We ran HSE06 on Sc4Au4TeSe7 [#6] and found that its theoretical smallest direct gap is 1.615 eV.

When NbPd2CoSi4 [Pm] (on the lattice of ZrPd2CoSi4) is calculated with OFR2, the density of states within about 0.2 eV of the Fermi level is 0.355 states/eV per atom.

We ran HSE06 on SnCuNi [#74] (external pressure of 4.5 GPa) and found that its density of states within about 0.2 eV of the Fermi level is 0.321 states/eV per atom.

We ran rVV10 on C52H46O4 [#2] (remark: doubtful: the cell isn't fully relaxed) and found that its energy of formation is -0.13 eV per atom.

When B2 MnPd [Pm-3m] (-3% biaxial strain in the (111) plane, other dimensions held) is calculated with PBEsol (remark: not the ground state), the mean distance to the nearest neighbour is 2.587 Å, the shortest distance from Mn to its first shell of neighbours is 2.587 Å and the longest distance from Mn to its first shell of neighbours is 2.658 Å.

We ran r²SCAN on BiCu2In2Sb [#115] (external pressure of 4 GPa) and found that its volume is 21.8 Å³ per atom.

When C6Br3I3 [#15] is calculated with rev-vdW-DF2, the energy of formation is 0.16 eV per atom.

When InAuPd [#107] (uniaxially strained by -2.25% along [001], zero transverse strain) is calculated with PET-OMAD-S (machine-learned potential), the energy relative to the unstrained cell is 5.241 meV/atom and the uniaxial stress, positive in tension is -4.518 GPa.

When Sn2Cu3Sb [#123] is calculated with r²SCAN (remark: doubtful), the density of states within about 0.2 eV of the Fermi level is 0.391 states/eV per atom.

We ran HSE06 on Mo3Ru3AgAl [Pmm2] (+3% shear strain between [010] and [001]) and found that its density of states within about 0.2 eV of the Fermi level is 0.654 states/eV per atom, its energy relative to the unstrained cell is 1.558 meV/atom and its shear stress is 1.107 GPa.

We ran vdW-DF-cx on PNO2F6 [#12] (external pressure of 1 GPa) and found that its theoretical band gap is 3.09 eV.

When Al3TaTi2 [#65] is calculated with SOGGA11, the volume is 16.8 Å³ per atom.